Calculated properties

Within r2SCAN, Rb2CaMgSb2 (P-4m2) is found to have an elastic stiffness c44 of 8.35 GPa, a ν_VRH of 0.262, a polycrystalline longitudinal sound velocity of 3.269 km/s, a v_t (polycrystal) of 1.856 km/s and a Debye temperature derived from elastic moduli of 183.4 K.
Within GFN1-xTB (tight binding), 2H-gallium(III) phosphide is found to have an elastic stiffness c44 of 32.16 GPa, a ν_VRH of 0.262, a Vickers hardness (empirical model) of 5.910 GPa, a polycrystalline longitudinal sound velocity of 5.717 km/s, a v_t (polycrystal) of 3.248 km/s and a Debye temperature derived from elastic moduli of 380.6 K. When GaP (F-43m) is measured, the Poisson's ratio is 0.31 (single crystal), the longitudinal speed of sound is 6.32 km/s (298 K), the transverse speed of sound is 3.75 km/s and the Debye temperature is 446 K (300 K). When GaP (zinc-blende, F-43m) is measured, the Knoop hardness is 950 kgf/mm².
Within PET-OMat-S (machine-learned potential), hexagonal CrCoSi (P63/mmc, No. 194) is found to have an elastic stiffness c44 of 46.98 GPa, a highest phonon frequency at q = 0 for the cell used in the calculation of 383.4 cm^-1, a ν_VRH of 0.336, a polycrystalline longitudinal sound velocity of 6.501 km/s, a v_t (polycrystal) of 3.235 km/s and a Debye temperature derived from elastic moduli of 480.4 K.
tetragonal MgHf2In (P4/mmm, No. 123) was studied in PET-OMAD-S (machine-learned potential), where its elastic stiffness c44 equals 72.31 GPa, its highest phonon frequency at q = 0 for the cell used in the calculation equals 255.8 cm^-1, its ν_VRH equals 0.296, its polycrystalline longitudinal sound velocity equals 3.701 km/s, its v_t (polycrystal) equals 1.992 km/s and its Debye temperature derived from elastic moduli equals 241.1 K.
rhombohedral Cu2SiGeAs2S2 (R3m, No. 160) (1 + 1 superlattice) was studied in MACE-MPA-0 (machine-learned potential), where its elastic stiffness c44 equals 23.61 GPa, its ν_VRH equals 0.313, its polycrystalline longitudinal sound velocity equals 4.684 km/s, its v_t (polycrystal) equals 2.445 km/s and its Debye temperature derived from elastic moduli equals 299.8 K.
tetragonal HfGaSn2 (I4/mmm, No. 139) was studied in PET-OMAD-S (machine-learned potential), where its elastic stiffness c44 equals 16.84 GPa, its highest phonon frequency at q = 0 for the cell used in the calculation equals 164.4 cm^-1 and its ν_VRH equals 0.387.
PdPtZn2O4 (R-3m) (1 + 1 superlattice) was studied in MACE-MPA-0 (machine-learned potential), where its elastic stiffness c44 equals 30.44 GPa, its ν_VRH equals 0.343, its polycrystalline longitudinal sound velocity equals 4.582 km/s, its v_t (polycrystal) equals 2.241 km/s and its Debye temperature derived from elastic moduli equals 326.8 K.
Within MACE-MPA-0 (machine-learned potential), tetragonal Co2HfGe2 (I4/mmm, No. 139) is found to have an elastic stiffness c44 of 77.36 GPa, a highest phonon frequency at q = 0 for the cell used in the calculation of 295.0 cm^-1, a ν_VRH of 0.336, a polycrystalline longitudinal sound velocity of 5.050 km/s, a v_t (polycrystal) of 2.512 km/s and a Debye temperature derived from elastic moduli of 343.6 K.